{"formula": "Si-Si bond cleavage in SiH₂(SiH₃)-SiH₃ (a cluster model of silicon) by HF in aqueous solution", "case": "associative path, 1 extra explicit water, 1 M etchant", "xc": "ωB97M-V/SMD//B3LYP-D4", "remark": "this method missed its lab check; the change with temperature is unreliable", "Gibbs energy barrier at 80 °C (largest rise from the reactants or any minimum reached first) [kJ/mol]": 156.6, "log10 of the Eyring rate per bond in s⁻¹ (80 °C, 1 mol/L of etchant)": -10.3}
{"formula": "the aqueous cleavage of the Ge-Si bond of GeH3-SiH3 (a cluster model of SiGe) by water (helped by H3PO4)", "case": "3 further explicit waters, etchant at 1 mol/L, direct path with no adduct", "xc": "ωB97M-V/SMD//B3LYP-D4", "remark": "this method missed its lab check; the change with temperature is unreliable; ωB97M-V's barriers for Ge and SiGe are far above those from measured etch rates", "Gibbs energy barrier at 80 °C (largest rise from the reactants or any minimum reached first) [kJ/mol]": 203.2, "log10 of the Eyring rate per bond in s⁻¹ (80 °C, 1 mol/L of etchant)": -17.2, "Gibbs energy barrier at 160 °C (largest rise from the reactants or any minimum reached first) [kJ/mol]": 216.5, "log10 of the Eyring rate per bond in s⁻¹ (160 °C, 1 mol/L of etchant)": -13.2}
{"formula": "the aqueous cleavage of the Si-O bond of SiF3-OSn(OH)3 (a cluster model of a silicate of Sn) by acid hydrolysis with H3O⁺", "case": "3 further explicit waters, etchant at 1 mol/L, associative path", "xc": "ωB97M-V/SMD//B3LYP-D4", "remark": "this method missed its lab check; the change with temperature is unreliable; a structure keeps a stray imaginary mode; the metal has fewer neighbors than in many solids, so may react far more easily than its film; the metal may hold too few waters; forms with a further bridge, which can be much lower, were left out", "Gibbs energy barrier at 80 °C (largest rise from the reactants or any minimum reached first) [kJ/mol]": 43.7, "log10 of the Eyring rate per bond in s⁻¹ (80 °C, 1 mol/L of etchant)": 6.4, "Gibbs energy barrier at 160 °C (largest rise from the reactants or any minimum reached first) [kJ/mol]": 47.0, "log10 of the Eyring rate per bond in s⁻¹ (160 °C, 1 mol/L of etchant)": 7.3}
{"formula": "cleavage of the Si–N bond in the silicon nitride model cluster Si(NH₂)(OH)₂-N(SiH₃)₂ by aqueous HF₂⁻ in the presence of NH₄⁺", "case": "with 3 extra water molecules treated explicitly, 1 mol L⁻¹ preassembled etchant, via an associative pathway", "xc": "ωB97M-V/SMD//B3LYP-D4", "remark": "this method missed its lab check; the change with temperature is unreliable; probably overstates the barrier, as another protonated group would leave first; ωB97M-V's Si-N barriers are far below those from measured etch rates", "Gibbs energy barrier at 80 °C (largest rise from the reactants or any minimum reached first) [kJ/mol]": 34.4, "log10 of the Eyring rate per bond in s⁻¹ (80 °C, 1 mol/L of preassociated etchant)": 7.8}
{"formula": "reaction in which Br₂ in water oxidizes the aluminum–arsenic bond of the AlAs model cluster Al(OH)₂(H₂O)-AsH₂", "case": "with 3 extra water molecules treated explicitly, 1 mol L⁻¹ etchant, oxidation via a multistep mechanism", "xc": "ωB97M-V/SMD//B3LYP-D4", "remark": "this method missed its lab check; the change with temperature is unreliable; rough, as its top isn't a saddle; the metal has fewer neighbors than in many solids, so may react far more easily than its film; the metal may hold too few waters; ωB97M-V's barriers on metals are below measured ones", "Gibbs energy barrier at 80 °C (largest rise from the reactants or any minimum reached first) [kJ/mol]": 16.6, "log10 of the Eyring rate per bond in s⁻¹ (80 °C, 1 mol/L of etchant)": 10.4}
{"formula": "wet-etch step in which aqueous HF₂⁻ cleaves Ge(OH)₃-F at the Ge-F bond", "case": "extra explicit waters: 3, etchant: 1 M, mechanism: associative", "xc": "ωB97M-V/SMD//B3LYP-D4", "remark": "this method missed its lab check; the change with temperature is unreliable", "Gibbs energy barrier at 80 °C (largest rise from the reactants or any minimum reached first) [kJ/mol]": 26.4, "log10 of the Eyring rate per bond in s⁻¹ (80 °C, 1 mol/L of etchant)": 9.0}
{"formula": "aqueous cleavage of the Ge-Si bond of Ge(OH)2-Si on an edge of a ten-atom cage cut from silicon and capped with H, as on a (100) face, with Si elsewhere (a cluster model of SiGe) by OH⁻", "case": "extra explicit waters: 3, etchant: 1 M, mechanism: associative", "xc": "ωB97M-V/SMD//B3LYP-D4", "remark": "this method missed its lab check; the change with temperature is unreliable; ωB97M-V's barriers for Ge and SiGe are far above those from measured etch rates", "Gibbs energy barrier at 80 °C (largest rise from the reactants or any minimum reached first) [kJ/mol]": 77.6, "log10 of the Eyring rate per bond in s⁻¹ (80 °C, 1 mol/L of etchant)": 1.4}
{"formula": "aqueous GeH₂(SiH₃)-SiH₃ + HF reaction (Ge–Si cleavage, SiGe cluster model)", "case": "1 M etchant, +6 explicit H2O, direct reaction, no adduct formed", "xc": "ωB97M-V/SMD//B3LYP-D4", "remark": "this method missed its lab check; the change with temperature is unreliable; ωB97M-V's barriers for Ge and SiGe are far above those from measured etch rates", "Gibbs energy barrier at 80 °C (largest rise from the reactants or any minimum reached first) [kJ/mol]": 178.6, "log10 of the Eyring rate per bond in s⁻¹ (80 °C, 1 mol/L of etchant)": -13.5}
{"formula": "Si–B scission in SiF₃–BH₃⁻ by OH⁻ in aqueous solution (cluster model for boron-doped Si)", "case": "extra explicit waters: 3, etchant: 1 M, mechanism: associative", "xc": "ωB97M-V/SMD//B3LYP-D4", "remark": "this method missed its lab check; the change with temperature is unreliable; continuum solvation is poor at so high a charge", "Gibbs energy barrier at 80 °C (largest rise from the reactants or any minimum reached first) [kJ/mol]": 126.8, "log10 of the Eyring rate per bond in s⁻¹ (80 °C, 1 mol/L of etchant)": -5.9}
{"formula": "wet-etch step in which H₃PO₄ and H₃O⁺ in water jointly break the Si-O bond of the SiO₂ cluster model Si(OH)₃-OSi(OH)₃", "case": "with 3 extra water molecules treated explicitly, 1 mol L⁻¹ preassembled etchant, via an associative pathway", "xc": "ωB97M-V/SMD//B3LYP-D4", "remark": "this method missed its lab check; the change with temperature is unreliable", "Gibbs energy barrier at 80 °C (largest rise from the reactants or any minimum reached first) [kJ/mol]": 87.0, "log10 of the Eyring rate per bond in s⁻¹ (80 °C, 1 mol/L of preassociated etchant)": 0.0, "Gibbs energy barrier at 160 °C (largest rise from the reactants or any minimum reached first) [kJ/mol]": 107.0, "log10 of the Eyring rate per bond in s⁻¹ (160 °C, 1 mol/L of preassociated etchant)": 0.1}
{"formula": "wet-etch step in which HF and H₃O⁺ in water jointly break the In-N bond of the InN cluster model InCl₂(H₂O)-NHIn(OH)₂(H₂O)", "case": "microsolvated by 3 additional H2O, c(preassociated etchant) = 1 mol/L, entering ligand first adds to the metal center", "xc": "ωB97M-V/SMD//B3LYP-D4", "remark": "this method missed its lab check; the change with temperature is unreliable; the metal has fewer neighbors than in many solids, so may react far more easily than its film; the metal may hold too few waters; ωB97M-V's barriers on metals are below measured ones; forms with a further bridge, which can be much lower, were left out", "Gibbs energy barrier at 80 °C (largest rise from the reactants or any minimum reached first) [kJ/mol]": 63.6, "log10 of the Eyring rate per bond in s⁻¹ (80 °C, 1 mol/L of preassociated etchant)": 3.5}
{"formula": "Ge cluster model GeH₂(GeH₃)-GeH₃ undergoing Ge-Ge oxidation by HO₂⁻ in water", "case": "6 additional explicit water molecules, 1 M etchant, single-step oxidation", "xc": "ωB97M-V/SMD//B3LYP-D4", "remark": "this method missed its lab check; the change with temperature is unreliable; probably too high, as this functional overestimates saddles with a long O-O bond; ωB97M-V's barriers for Ge and SiGe are far above those from measured etch rates", "Gibbs energy barrier at 80 °C (largest rise from the reactants or any minimum reached first) [kJ/mol]": 133.0, "log10 of the Eyring rate per bond in s⁻¹ (80 °C, 1 mol/L of etchant)": -6.8}